Simulation summary

rev-vdW-DF2 run on elementary step CHNH* → CNH* + H* at the Al/Sc-terminated (111) surface of Al3Sc finished: carbon-hydrogen distance in the activated complex (bond being broken) = 1.76 Å, imaginary frequency of the transition state (magnitude, rigid slab) = 721 1/cm, net Bader charge of the adsorbate at the transition state = -2.01 e, ZPE correction to the forward barrier = -0.19 eV
B3LYP-D4/C-PCM with no outer waters run on aqueous-phase [Ta(OH)4(H2O)2]+, distorted octahedral, singlet finished: r(O–H) for the most positive H = 0.972 Å, zero-point energy correction = 262.7 kJ/mol, coordination number of tantalum = 6
detailed balance with unit sticking on rev-vdW-DF2 run on CH3I adspecies on the Al termination of RuAl(100) (remark: this method missed its lab check on binding energies) finished: log10(k_d/s⁻¹) for desorption at 200 °C = 10.0, log10(k_d/s⁻¹) for desorption at 300 °C = 10.7, log10(k_d/s⁻¹) for desorption at 400 °C = 11.2
B2GP-PLYP-D3(BJ)//ωB97X-D3(BJ) run on electron-impact dissociative attachment of MoHCl gas forming MoCl and H⁻ (remark: not checked against measurements) finished: thermochemical threshold E_th(0 K) = 1.89 eV
ωB97M-V//r2SCAN+rVV10 run on m-HfO2(-111) fluorinated to 18.3 F per nm², reaction Hf(PMe3)2* + 4 F* → Hf vacancy + HfF4(PMe3)2(g) at a top Hf atom (originally bonded to already come out onto the surface, 6.3 Å from its site, and has 6 F), in a rebuilt form of the surface, 1.31 nm² cell (remark: not checked against measurements; a state may be metastable; the surface has many rebuilt forms, and lower ones may exist; the surface is metastable, as it has a lower form) finished: energy required for desorption of the etch product = 4.40 eV
r2SCAN+rVV10//rev-vdW-DF2 run on the reaction cyclo[CH(CH2CH3)CH2CH2CH2CH2CH2]* → cyclo[C(CH2CH3)CH2CH2CH2CH2CH2]* + H* on Ru(10-15) (remark: the same calculation in rev-vdW-DF2 missed its lab check) finished: transition-state energy relative to the adsorbed reactant = 0.64 eV, E_TS − E(gas-phase reactant) = -0.84 eV
r2SCAN run on wurtzite GaN in P63mc, Sn on Ga's site, in its lowest form at each charge (remark: not checked against measurements) finished: lowest principal value of the defect elastic dipole, q = +1, Fermi energy at the valence-band maximum (expansion positive) = 6.4 eV, middle eigenvalue of the elastic dipole tensor, charge state +1, E_F at the valence band maximum (positive for lattice expansion) = 9.9 eV, maximum principal elastic dipole, charge +1, E_F − E_VBM = 0 (positive for expansion) = 9.9 eV
HSE06 run on AlN, H_{i}-N_{i} pair, charge +1, spin 1/2, about C1 symmetry, nucleus: N with 1 N at 1.34 Å and 2 Al at 1.85 to 1.86 Å, part of the defect and with the most spin finished: smallest-magnitude principal value of the ¹⁴N hyperfine tensor = -9.87 MHz, principal component of A(¹⁴N) with the second-largest magnitude = -10.8 MHz, principal ¹⁴N hyperfine coupling constant of largest magnitude = 92.1 MHz, core polarisation term of the ¹⁴N isotropic HFCC = -33.6 MHz
r2SCAN+rVV10 run on dried a-SiO2 with strained, exposed Si atoms and 1.4 free OH groups per nm², I atom (in HfI4; bonded to Hf, and to Si of the surface) of reacted HfI4 (inserted into a surface Si-O bond), coverage 0.69 per nm² (remark: one small patch, and a learned potential made the glass; the surface is metastable, as it has a lower form; other products may be lower) finished: d_I-Hf = 3.10 Å, bond length between adsorbate I and surface Si = 2.50 Å, perpendicular height above the outermost heavy atom of the adsorbate-free substrate = 0.7 Å
ωB97M-V/SMD//B3LYP-D4 with no outer waters run on aqueous [In(C5HF6O2)(H2O)4]²⁺, octahedral, singlet, ligand bound by 2 carbonyl O; ligand, in any protonation state: hexafluoroacetylacetonate finished: lowest Wiberg bond order from In to the ligand's carbonyl O = 0.35, highest Wiberg bond order from In to the ligand's carbonyl O = 0.36, smallest Wiberg bond order among the In–OH2 bonds = 0.32, WBI_max(In–OH₂) = 0.33
RPBE on rescaled r2SCAN geometries run on Ta in Im-3m, free-standing 3.98 nm thick (110) film, 17 atomic layers, 300 K, current along [001] (remark: not checked against measurements) finished: ballistic-limit G/W = 84.3 G₀/nm, Sharvin conductance per unit cross section G_Sh/A = 1.63 ×10¹⁵ S/m², ballistic conductance per unit area relative to bulk = 0.934, fraction of bulk conductivity at the same constant scattering time = 0.865
rev-vdW-DF2 run on Mo(CH3)Cl2/Mo(110) (remark: some starts fell apart, so it may be short-lived) finished: Bader net charge Q_ads = -1.28 e, change in work function due to adsorption of one adsorbate per 1.12 nm² = -0.63 eV, highest adsorbate normal-mode frequency (harmonic approximation) = 2940 1/cm
HSE06 (partly with r2SCAN force constants) + T-matrix and Boltzmann transport run on Ge, Ga_{Ge} center, charge -1, no free-carrier scattering, 1e20 defects/cm³ (remark: the same calculation in r2SCAN missed its lab check on dopants that give free carriers) finished: loss of lattice thermal conductivity (LTC) at 300 K = 6.6 %, additional thermal resistivity at 300 K = 1.1 m K/kW
harmonic transition-state theory on rev-vdW-DF2 run on CH3OH* dissociation to CH2OH* + H* on CH2CHCH2/Rh(111) with 3.0 CH2CHCH2 species/nm², 1.01 nm² cell (remark: this method missed its lab check on clean surfaces' barriers) finished: log10 of the forward rate constant in s⁻¹ at 200 °C = 5.4, log10 of the forward rate constant in s⁻¹ at 300 °C = 6.4, log10 of the forward rate constant in s⁻¹ at 400 °C = 7.2, log10 k_b (s⁻¹ per site, unit coverages) at 300 °C = 7.1
PBEsol (partly with r2SCAN force constants) + T-matrix and Boltzmann transport run on 4H-SiC in P63mc, Sr on Si's site, 4H polytype, quasi-cubic (k) Si site, charge -2, no free-carrier scattering, 1e20 defects/cm³ (remark: the same calculation in r2SCAN missed its lab check on dopants that give free carriers; the defect's scattering is probably a little low; may not be converged in the phonon mesh; from a small supercell, whose images affect the defect strongly) finished: in-plane (⊥ c) lattice thermal conductivity at 300 K = 140 W m⁻¹ K⁻¹, κ_ph(300 K) along c = 123 W m⁻¹ K⁻¹
ωB97M-V//ωB97X-D3(BJ) run on dissociative electron attachment to gas-phase ZrCl3(OAc) forming OAc⁻ and ZrCl3 (remark: not checked against measurements) finished: thermochemical threshold E_th(0 K) = 2.13 eV
transition-state theory on r2SCAN+rVV10 run on bare (-111) surface of monoclinic HfO2, etch step *Hf + *OH + HCl(g) → *Hf-Cl + H2O(g) (HCl turning OH into H2O; once the site has reacted with 1 HCl), 1.31 nm² cell (remark: not checked against measurements; a barrierless path may exist; the products lie above the transition state) finished: log10 of the surface reaction rate constant in s⁻¹ at 25 °C, from the adsorbed state = 10.0, log10 of the surface reaction rate constant in s⁻¹ at 250 °C, from the adsorbed state = 11.0, log10 of the surface reaction rate constant in s⁻¹ at 600 °C, from the adsorbed state = 11.5
PBEsol on HSE06 geometries run on sinoite (Si2N2O), F_{O}-H_{i} pair, charge -1, spin 1/2, about Cs symmetry (remark: this charge is never the stable one) finished: total spin-up minus spin-down population of the F atoms = 0.07 electrons, total spin-up minus spin-down population of the H atoms = 0.19 electrons, total spin-up minus spin-down population of the N atoms = 0.18 electrons, total spin-up minus spin-down population of the O atoms = 0.05 electrons, total spin-up minus spin-down population of the Si atoms = 0.51 electrons
HSE06 on r2SCAN geometries run on low-density a-InGaZnO4 (ρ = 5.53 g/cm³), Ga atom (bonded to 4 O; 3.51 Å from the defect) at interstitial H (charge -1; as H on metal; nearest metals In at 1.7 Å, Ga at 2.9 Å, In at 2.9 Å, Ga at 3.4 Å and Ga at 3.5 Å) (remark: such values missed their lab check; a learned potential made the glass; usually not the lowest form at this charge; includes a lasting rearrangement of the glass) finished: ⁷¹Ga C_Q = 19.1 MHz
r2SCAN with HSE06 band edges run on CuAu-ordered GaAlAs2 in P-4m2, Mn on Ga's site, an ordered alloy, with the pure elements as reservoirs (remark: not checked against measurements) finished: defect formation energy E^f for a mid-gap Fermi level = 0.44 eV, favored charge state for the Fermi level at the gap center = -1 e
HSE06 ΔSCF on r2SCAN+rVV10 geometries run on bare monoclinic ZrO2(-111), O atom (bonded to H and C, and to Zr of the surface; donating an H bond to O) of intact adsorbed MeOH, coverage 0.75 per nm² (remark: its lab check passed, but had no case like this) finished: O 1s BE (vs. E_vac of the adsorbate-free surface, one-point calibration to experiment) = 537.79 eV, O 1s core-level shift with respect to the substrate line = 2.61 eV
LAK on r2SCAN geometries run on non-crystalline In–Ga–Zn oxide with [In]:[Ga]:[Zn] = 1:1:4, In atom (bonded to 5 O; 3.93 Å from the defect) at interstitial H (charge -1; as H on metal; nearest metals Ga at 1.6 Å, Zn at 2.6 Å, Zn at 2.9 Å, Zn at 3.0 Å and Zn at 3.0 Å) (remark: such values missed their lab check, which had only other elements; a learned potential made the glass; usually not the lowest form at this charge; the sign means little, as η is near 1) finished: ¹¹⁵In NMR quadrupolar coupling parameter C_Q = 245 MHz
PBEsol + Landauer transport run on fcc Cu Σ9 (221)[1-10] symmetrical tilt grain boundary containing Al, substituting for Cu, 1.3 solute atoms per nm² (remark: the same calculation in r2SCAN missed its lab check on pure metals' clean boundaries; the solute hardly binds there; the solute's site lies off the boundary plane; may not be converged) finished: change in specific resistance relative to the clean grain boundary = 0.003 fΩ m², resistance-area product = 0.249 fΩ m², mean electron reflectivity = 22.1 %, G/A (Landauer) = 0.8877 ×10¹⁵ S/m²
r2SCAN+rVV10 run on tetragonal PbTiO3(001) film (space group P4mm) between two short-circuited RuO2-terminated SrRuO3(001) electrodes, 13 cation planes thick, ending in PbO, cubic perovskite SrRuO3 strained to fit the film, abrupt single-domain model, planes counted from the interface that the polarization points away from (remark: not checked against measurements) finished: out-of-plane polar cation–anion displacement δ_z in cation plane 13 = 0.27 Å
scalar-relativistic PBE0 run on isolated system of one neutral lithium atom and one neutral rhodium atom, lowest electronic state found, classical scattering by the repulsive part of the potential, by centre-of-mass energy (remark: not checked against measurements) finished: transport cross-section σ_tr at E = 100 eV = 1.86 Å², transport cross-section σ_tr at E = 300 eV = 1.00 Å², transport cross-section σ_tr at E = 1000 eV = 0.445 Å², transport cross-section σ_tr at E = 3000 eV = 0.175 Å²
r2SCAN+rVV10 run on Ag adatom on freestanding 1H-MoS2 (monolayer, ε = 6% biaxial tension) with one S vacancy on each side, nearest to each other, at the transition state for passing through (remark: the spin state depends on the k-mesh) finished: Hirshfeld spin population of Ag, N↑ − N↓ = 0.08 Bohr magnetons, total magnetic moment = 1 Bohr magnetons
binary-encounter-Bethe (BEB) theory on Hartree-Fock orbitals with an ωB97M-V threshold run on gaseous N2O, name: nitrous oxide (remark: not checked against measurements) finished: k_ion (Maxwellian electrons, k_BT = 2 eV) = 2.7e-17 m³/s, k_ion (Maxwellian electrons, k_BT = 3 eV) = 3.2e-16 m³/s, k_ion (Maxwellian electrons, k_BT = 5 eV) = 2.8e-15 m³/s, k_ion (Maxwellian electrons, k_BT = 10 eV) = 1.9e-14 m³/s
r2SCAN + SOC run on orthorhombic Lu3Ir2Ge3 in Cmcm, r2SCAN structure, axes a < b < c finished: average carrier speed at the Fermi level = 4.66 ×10⁵ m/s
rev-vdW-DF2//r2SCAN+rVV10 run on monolayer H-terminated Si(111) (one H per top Si atom) after adsorbing 1.7 HCl molecules per nm², removal of one surface atom as SiCl2(g), 1.15 nm² cell (remark: not checked against measurements; a rebuilt layer, which a real surface needn't reach; an upper bound) finished: ΔE_removal at the most favorable site found, with any ligands drawn from the surface = 4.43 eV
r2SCAN+rVV10 run on P42/nmc tetragonal ZrO2, Y on 6.25% of cation sites, compensating O vacancies on 1.56% of O sites, clamped to the polar phase's (001) plane at -3% biaxial strain, in its own lowest orientation, one quasi-random Zr30Y2O63 cell finished: ECN of Y = 7.6, mean Y bond length = 2.294 Å, ECN of Zr = 6.7, mean Zr bond length = 2.143 Å, ECN of O = 3.4, mean O bond length = 2.151 Å
HISS run on F_i in a-In-Ga-Zn-O (In:Ga:Zn = 5:1:3), at a site where it rests at charge -1 as a fluoride ion, with F bonded to Zn at 2.00 Å, In at 2.24 Å, In at 2.57 Å, Fermi level at the conduction band minimum, against ½F2 (remark: a learned potential made the glass; not checked against measurements; one site in one model) finished: defect formation energy, q = -1 = -3.15 eV
harmonic transition-state theory on RPBE//rev-vdW-DF2 run on surface reaction AlH(CH3)2I* → AlH(CH3)2* + I* on the Al-terminated γ-TiAl(110) surface (remark: an adsorbate has partly split; only an estimate, as no saddle converged) finished: log10 of the forward rate constant in s⁻¹ at 200 °C = 10.3, log10 of the forward rate constant in s⁻¹ at 300 °C = 10.7, log10 of the forward rate constant in s⁻¹ at 400 °C = 10.9